Simulation summary

cluster of 4 Zn atoms on the clean (100) surface of distorted cubic TaN, unreacted with the surface by RPBE (remark: the same calculation in r2SCAN+rVV10 missed its lab check; a soft, vacancy-free slab, unlike the real crystal) => relative energy of the upright or heaped isomer with respect to the flat-lying isomer 0.49 eV
Fe_3 on 2D hexagonal BN (monolayer), unreacted with the surface by r²SCAN+rVV10 (remark: this method missed its lab check) => relative energy of the upright or heaped isomer with respect to the flat-lying isomer 0.16 eV
Zn_n cluster (n = 5) adsorbed on a 1T-phase PtSe2 monolayer, unreacted with the surface by r²SCAN+rVV10 (remark: this method missed its lab check; the flat form isn't level) => relative energy of the upright or heaped isomer with respect to the flat-lying isomer 0.17 eV
4-atom Mo cluster on the bare m-WO3(001) surface, unreacted with the surface by rev-vdW-DF2 (remark: the same calculation in r2SCAN+rVV10 missed its lab check; an atom lies within the surface; may include a change of the surface itself; the two forms lie at unlike depths, so it's no preference of shape) => relative energy of the upright or heaped isomer with respect to the flat-lying isomer 0.29 eV
a 6-atom Pd cluster on hydroxylated monoclinic HfO2(-111), with 2.3 terminal OH and 2.3 bridging OH per nm², unreacted with the surface by rev-vdW-DF2 (remark: the same calculation in r2SCAN+rVV10 missed its lab check) => relative energy of the upright or heaped isomer with respect to the flat-lying isomer -1.37 eV